First-principles data

We ran DFT (LDA) on In2S3 (R-3c) and found that its theoretical HOMO-LUMO energy gap ΔE_HL is 0.185 eV. We ran DFT-HSE06 on a Cl-for-O substitution in lanthanum nickel oxide LaNiO2 (P4/mmm, #123) (1/16 substitution) and found that its substitutional energy is 3.30 eV. When As1 N3 Zr4 (Pm-3m, #221) is calculated with PET-OMAD-S (machine-learned potential), the G_VRH is 103.0 GPa, the E_VRH is 261.6 GPa, the maximum phonon frequency at Γ (simulation cell) is 447.6 cm^-1, the Poisson's ratio (Voigt–Reuss–Hill average) is 0.270, the longitudinal wave speed c_L in a polycrystal is 6.773 km/s and the transverse sound velocity v_t of the polycrystalline aggregate is 3.802 km/s. When the barium strontium iridium oxide BaSr2IrO6 (C2/m, #12) is calculated with DFT (LDA) (remark: doubtful: it includes the strain energy of another functional's geometry), the excess enthalpy over a mechanical mixture of C2/m Ba3IrO6 and C2/m Sr3IrO6 is 68.22 meV/atom. When a Co-for-Ni substitution (next to 3 Al, 1 Cu, 3 Ni and 4 Ti) in intermetallic Ti2Ni3CuAl2 (P3m1, #156) (1/12 substitution) is calculated with r2SCAN+rVV10, the N(E) within ~0.4 eV of E_F is 0.540 states/eV per atom. We ran DFT-HSE06 on a (110) film of Mg4In3Ga2 (about 8 Å thick (on the ordered crystal's own axes)) (remark: doubtful: this k-mesh is coarse for a metal) and found that its vacuum work function is 4.08 eV. When the (100) face of beryllium zinc tin arsenide BeZnSn2As4 (I-4, #82) (8.6 Å thick film) is calculated with HISS+SOC, the theoretical minimum direct energy gap is 1.466 eV. When the manganese germanide MnGe2 (Fmmm, #69) is calculated with HSE12s, the theoretical band gap is 0.00 eV. When the (010) face of lithium rhenium nitride Li5ReN4 (Pmmn, #59) (6.7 Å thick film) is calculated with DFT-HSE06, the valence band maximum below the vacuum level is 4.60 eV. We ran HISS on the scandium manganese germanide Sc2MnGe2 (P4/mbm, #127) (remark: not the ground state) and found that its N(E) within ~0.4 eV of E_F is 0.312 states/eV per atom, its spin polarization P close to the Fermi level is -13.27 % and its highest spin magnetic moment among all atomic sites is 4.467 μ_B. We ran r2SCAN+SOC on the (110) face of Gd2 Ge2 O7 (C2/m, #12) (5.5 Å thick film) and found that its highest spin magnetic moment among all atomic sites is 6.729 μ_B and its largest absolute orbital contribution to an atom's magnetic moment is 0.005 μ_B. When the (11-20) surface of TlCdSbCl6 (P312) (10.2 Å film) is calculated with DFT-PBEsol, the valence band maximum below the vacuum level is 6.68 eV. When the (11-20) face of intermetallic Fe3Co3Ni (R3m, #160) (4.9 Å thick film) is calculated with DFT-PBEsol, the average distance from each atom to its closest neighbor is 2.353 Å, the slab thickness between the outermost nuclei is 3.821 Å and the minimum atomic pair distance r_min is 2.327 Å. We ran PET-OMat-S (machine-learned potential) on intermetallic MnFeGa (I4mm, #107) and found that its average volume per atom is 11.7 Å3/atom. We ran DFT-r2SCAN on the (110) surface of Ge2C (I41/amd) (11.0 Å film) and found that its surface energy per unit area is 1.32 J/m2. We ran optB86b-vdW on a neutral S vacancy in Na2SO3 (P-3) (36-atom cell) and found that its total spin moment per cell is 4 μ_B and its highest spin magnetic moment among all atomic sites is 1.030 μ_B. When a Bi-for-Zn substitution in Zn2SiO4 phase II (1/8 substitution) is calculated with DFT-HSE06, the theoretical largest spacing between adjacent energy levels near the Fermi level is 3.802 eV and the theoretical HOMO-LUMO energy gap ΔE_HL is 0.000 eV. Experimentally, undoped Zn2SiO4 (willemite, R-3) has a band gap of 5.4 eV. When a neutral Mn vacancy in MnFePt2Ni4 (Pmm2) (32-atom cell, from the pure elements) is calculated with DFT-r2SCAN, the E_f is 2.48 eV. When the (10-10) face of intermetallic Pt5Ni (P-62m, #189) (8.1 Å thick film) is calculated with DFT-r2SCAN (remark: doubtful), the vacuum work function is 5.15 eV. We ran DFT-r2SCAN on a Li-for-Ag substitution in intermetallic Au2Ag (I4/mmm, #139) (1/9 substitution) and found that its substitutional energy is -1.00 eV. When a Zr-for-Ti substitution in LiNbO3-type ZnTiO3 (1/8 substitution) is calculated with r2SCAN+rVV10, the substitutional energy is -0.68 eV. When neutral interstitial P in F2 K3 Na1 O6 P2 (P-3m1, #164) (42-atom host supercell) is calculated with r2SCAN+D3(BJ), the total spin moment per cell is 1 μ_B and the highest spin magnetic moment among all atomic sites is 0.105 μ_B. We ran WC on the (010) surface of Sr3Cu2Ge3 (Cmcm) (11.4 Å film) (remark: doubtful: it includes the strain energy of another functional's geometry) and found that its surface energy per unit area is 0.76 J/m2. We ran DFT-r2SCAN on Co substituting for Zn in MgZnSn (Cmc21) (1 in 8) and found that its N(E) within ~0.4 eV of E_F is 0.275 states/eV per atom. When the neutral Sb vacancy (7-fold site) in lanthanum zirconium antimonide La3ZrSb5 (P6_3/mcm, #193) (36-atom host supercell, chemical potentials taken from the elemental phases) is calculated with DFT (LDA) (remark: doubtful: it includes the strain energy of another functional's geometry), the E_f is 2.28 eV. We ran DFT-PBEsol on a Ta-for-Ti substitution in γ-TiCu (P4/nmm, #129) (1/16 substitution) and found that its N(E) within ~0.4 eV of E_F is 0.581 states/eV per atom. When intermetallic In3La2YGa3 (Amm2, #38) is calculated with DFT-PBEsol, the ΔE_f is -0.58 eV/atom. When the neutral C vacancy in chromium zinc carbide Cr2ZnC (P6_3/mmc, #194) (32-atom host supercell) is calculated with DFT-PBEsol, the N(E) within ~0.4 eV of E_F is 0.740 states/eV per atom and the spin polarization P close to the Fermi level is 1.09 %. When the barium strontium bismuth sulfide Ba2Sr2Bi2S (I4/mmm, #139) is calculated with AM05, the electron effective mass m* is 0.08 m_0. We ran DFT-r2SCAN on the strontium gold antimonide Sr2Au2Sb (Immm, #71) and found that its ΔE_f is -0.88 eV/atom. When the titanium tungsten oxide Ti3WO8 (P2, #3) is calculated with DFT-r2SCAN, the average volume per atom is 10.6 Å3/atom. When Ba2 H1 P1 Pd1 (P2_1/m, #11) is calculated with DFT-r2SCAN, the average volume per atom is 25.6 Å3/atom.